First-principles data

r²SCAN shifted to the HSE06 gap predicts that Li$_5$PSe$_4$F$_2$ [Amm2] has a long-wavelength limit of the optical refractive index n$_∞$ of 2.14, a high-frequency dielectric constant ε$_∞$ of 4.58, a real part of the complex refractive index at 589 nm of 2.27, a birefringence Δn at long wavelengths of 0.087, a birefringence at 589 nm of 0.148 and a direct absorption edge (α = 1 μm⁻¹) of 2.74 eV. DFT-r2SCAN gives ordered MgIn$_{2.5}$Ga$_{0.5}$ [Cmcm] a R at λ = 450 nm of 87 %, a R at λ = 550 nm of 87 %, a R at λ = 633 nm of 86 % and a R at λ = 650 nm of 86 %. DFT-r2SCAN predicts that FeRhIrPt [Pmmm] has a 44 component of the elastic stiffness tensor in Voigt notation of 157 GPa, a 55 component of the elastic stiffness tensor in Voigt notation of 191 GPa and a 66 component of the elastic stiffness tensor in Voigt notation of 194 GPa. DFT-r2SCAN predicts that Sc2Bi [P4/nmm] has a net spin moment of 0.2 Bohr magnetons per atom. r²SCAN+rVV10 predicts that SrSb$_2$ [Pnma] has an electronic density of states at the Fermi level N(E$_F$) of 0.13 per eV per atom. DFT-r2SCAN predicts that Na$_2$ThNpN$_4$ [P2/m] has an effective mass of holes at 15° to the c-axis of 0.78 mₑ, an effective mass of holes in the b direction of 2.2 mₑ and a hole effective mass at 15° from the normal to the bc plane of 8.6 mₑ. DFT-r2SCAN predicts that Ba2CaF8 [C2/m] has a net spin moment of 0.2 Bohr magnetons per atom. r²SCAN+rVV10 predicts that CsNiUS$_3$ [Cmcm] has a Cs 5p electron count per atom (filled states) of 6.0, an E$_F$-referenced center of mass of the occupied Cs 5p partial DOS of -9.02 eV, a Ni 3d electron count per atom (filled states) of 8.8, an E$_F$-referenced center of mass of the occupied Ni 3d partial DOS of -1.76 eV, a U 6d electron count per atom (filled states) of 2.7 and a U 5f electron count per atom (filled states) of 2.9.